First-principles data

With r²SCAN+D3, we obtain for SiH3F3·H2O (P21) a magnetization M of 0.00 μB/atom. Calculations on TiMoB2 (Amm2) with DFT-PBE yield a magnetization M of 0.00 μB/atom. With r²SCAN+U, we obtain for RbAuMo<sub>2</sub>F<sub>6</sub> (Fm-3m) a magnetization M of 0.04 μB/atom. Calculations on AgCuO2 (Pmmm) with DFT-PBE yield a magnetization M of 0.00 μB/atom. With optB86b-vdW, we obtain for double perovskite cesium silver indium bromide (Fm-3m) a magnetization M of 0.00 μB/atom. With DFT-r2SCAN, we obtain for NaOH (sodium hydroxide) (P6<sub>3</sub>/mcm) a magnetization M of 0.00 μB/atom. Calculations on FeO<sub>2</sub> (iron dioxide) (P2/c) with r²SCAN+U yield a magnetization M of 0.00 μB/atom. Calculations on MnRhBe<sub>2</sub> (Fm-3m) with DFT-r2SCAN yield a magnetization M of 0.83 μB/atom. With DFT-r2SCAN, we obtain for KNaPdAs<sub>2</sub> (Cmcm) a magnetization M of 0.00 μB/atom. Calculations on LiAlSi2N4 (Pc) with DFT-r2SCAN yield a magnetization M of 0.00 μB/atom. With r²SCAN+rVV10, we obtain for NaPdF<sub>6</sub> (R-3) a magnetization M of 0.12 μB/atom. Calculations on ScMoI<sub>2</sub>Br<sub>4</sub> (Pmma) with r²SCAN+rVV10 yield a magnetization M of 0.00 μB/atom. Calculations on BeGaReO6 (P21) with r²SCAN+rVV10 yield a magnetization M of 0.00 μB/atom. With DFT-HSE06, we obtain for KMn<sub>3</sub>O<sub>4</sub> (I-4) a magnetization M of 0.50 μB/atom. Calculations on CrSi (chromium monosilicide) (P2<sub>1</sub>3) with DFT-r2SCAN yield a magnetization M of 0.00 μB/atom. Calculations on Li7ZrN2 (P-3m1) with DFT-r2SCAN yield a magnetization M of 0.00 μB/atom. With r²SCAN+D4, we obtain for SbBrCl<sub>4</sub> (P1) a magnetization M of 0.00 μB/atom. With r²SCAN+U, we obtain for MnF<sub>2</sub> (manganese difluoride) (Fd-3m) a magnetization M of 0.00 μB/atom. With r²SCAN+D4, we obtain for C<sub>3</sub>HS<sub>2</sub>Cl<sub>3</sub> (P-1) a magnetization M of 0.00 μB/atom. With DFT-PBE, we obtain for Ti<sub>2</sub>Ni<sub>2</sub>In (P4/mbm) a magnetization M of 0.00 μB/atom. With r²SCAN+U, we obtain for Hg<sub>2</sub>Fe<sub>3</sub>O<sub>2</sub>F<sub>7</sub> (C2/m) a magnetization M of 0.00 μB/atom. With r²SCAN+U, we obtain for Ni<sub>7</sub>Cr<sub>2</sub>O<sub>10</sub> (C2/m) a magnetization M of 0.00 μB/atom. With optB86b-vdW, we obtain for PdCl (Cmcm) a magnetization M of 0.00 μB/atom. With r²SCAN+D4, we obtain for kermesite (antimony oxysulfide) a magnetization M of 0.00 μB/atom. With DFT-PBE, we obtain for Ti2WB6 (P6/mmm) a magnetization M of 0.00 μB/atom. With DFT-PBE, we obtain for Rb<sub>2</sub>MgBeF<sub>6</sub> (Fm-3m) a magnetization M of 0.00 μB/atom. With DFT-PBE, we obtain for Co<sub>2</sub>CrS<sub>6</sub> (Pnnm) a magnetization M of 0.00 μB/atom. Calculations on Ba<sub>2</sub>Mo<sub>5</sub>O<sub>8</sub>N (P4/mmm) with DFT-r2SCAN yield a magnetization M of 0.00 μB/atom. With r²SCAN+rVV10, we obtain for Cs<sub>2</sub>TcI<sub>5</sub> (P4/mmm) a magnetization M of 0.00 μB/atom. Calculations on ScRh<sub>6</sub>Si<sub>3</sub>P (P-6m2) with DFT-r2SCAN yield a magnetization M of 0.00 μB/atom. Calculations on LiMnSnS<sub>4</sub> (Imma) with DFT-PBE yield a magnetization M of 0.29 μB/atom. Calculations on Hg3MnTe2Cl4 (C2/m) with r²SCAN+rVV10 yield a magnetization M of 0.00 μB/atom.